First-principles data

a-InGaZnO4 (cooling rate 3 K/ps), O atom (neighbours Ga at 1.87 Å (which has 4 O), Zn at 2.13 Å (4 O), In at 2.27 Å (5 O), In at 2.53 Å (4 O); 1.94 Å from the defect) at an O vacancy (charge +1; the missing O was bonded to 2 In and 1 Zn; nearest metals In at 2.0 Å, In at 2.1 Å, Zn at 2.1 Å, Ga at 2.9 Å and Zn at 3.4 Å) by HSE06 on r2SCAN geometries (remark: not checked against measurements; a learned potential made the glass; this form is never the stable one in HSE06) → isotropic ¹⁷O hyperfine coupling -77.5 MHz, principal ¹⁷O hyperfine value (smallest in size) -71.1 MHz, principal ¹⁷O hyperfine value (middle in size) -71.7 MHz, principal ¹⁷O hyperfine value (largest in size) -89.8 MHz